{"compound": "V_O + 2 H near the a-SiO₂/a-InGaZnO₄ interface", "system": "0.8 Å into the amorphous InGaZnO4 from interface 1", "method": "HISS", "remark": "one site in one model; shallow levels aren't counted; the passivant doesn't stay bonded at the defect; includes a wider rearrangement of the stack; its depth differs with its charge", "most stable defect charge state with the Fermi energy at the amorphous InGaZnO₄ valence-band edge [e]": 4, "stable charge q with the Fermi energy at the amorphous InGaZnO₄ conduction-band edge [e]": 2}